First-principles data

With r²SCAN, we obtain for MgCr4Se8 in F-43m an electric field gradient Vzz at Mg of 0.00 ×10²¹ V/m², an electric field gradient Vzz at Cr of 0.59 ×10²¹ V/m², an EFG asymmetry parameter η at the Cr site of 0.00, a size of the Cr NMR quadrupolar coupling CQ of 2.16 MHz and a highest-frequency Cr NQR line of 1.08 MHz.

Calculations on Zr₂PTe in #160 with r²SCAN yield an electric field gradient Vzz at P of 0.22 ×10²¹ V/m², an EFG asymmetry parameter η at the P site of 0.00, an electric field gradient Vzz at Te of 6.89 ×10²¹ V/m² and an EFG asymmetry parameter η at the Te site of 0.00.

With r²SCAN, we obtain for LiSb₃O₄I₂ in #38 an electric field gradient Vzz at Li of 0.24 ×10²¹ V/m², an EFG asymmetry parameter η at the Li site of 0.02, a size of the Li NMR quadrupolar coupling CQ of 0.230 MHz, a highest-frequency Li NQR line of 0.115 MHz, an electric field gradient Vzz at O of -6.58 ×10²¹ V/m² and an EFG asymmetry parameter η at the O site of 0.29.

With r²SCAN, we obtain for TaNbSb₄ in #8 an electric field gradient Vzz at Ta of -17.4 ×10²¹ V/m², an EFG asymmetry parameter η at the Ta site of 0.28, a size of the Ta NMR quadrupolar coupling CQ of 1335 MHz, a highest-frequency Ta NQR line of 284 MHz, an electric field gradient Vzz at Nb of -6.51 ×10²¹ V/m² and an EFG asymmetry parameter η at the Nb site of 0.31.